Computed values

formula & symmetry & case & theory & mean density of states in a window of roughly ±0.2 eV centred on E$_F$ [states/eV per atom] \\
\hline
Zr2Ta3Ge4 & P21/c & (010) surface, 13.9 Å film & HSE12 & 0.268 \\